Simulation summary

With ωB97M-V/SMD//B3LYP-D4, we obtain for the fourth transition state in the aqueous cleavage of the Y-O bond of YF2(H2O)-OY(OH)2(H2O) (a cluster model of Y2O3) by H2O2 (keeping its O-O bond) (3 further explicit waters, etchant at 1 mol/L, a path on which the metal first binds the new group; at this point: Y-O breaks) a Wiberg bond order (WBO) of the yttrium–oxygen bond to the leaving group of 0.11, an IAO partial charge of the central Y of 1.45 e and a charge of the departing O atom in the intrinsic atomic orbital basis of -0.86 e.
With ωB97M-V/SMD//B3LYP-D4, we obtain for the intermediate in the aqueous cleavage of the Y-O bond of Y(OH)2(H2O)-OSi(OH)3 (a cluster model of a silicate of Y) by F⁻ (3 further explicit waters, etchant at 1 mol/L, a path on which the metal first binds the new group; at this point: with the bond whole and a new group other than water on the metal) a Wiberg bond order (WBO) of the yttrium–oxygen bond to the leaving group of 0.41, an IAO partial charge of the central Y of 1.41 e, a charge of the departing O atom in the intrinsic atomic orbital basis of -1.04 e and a Wiberg bond order of the new Y–F bond of 0.59.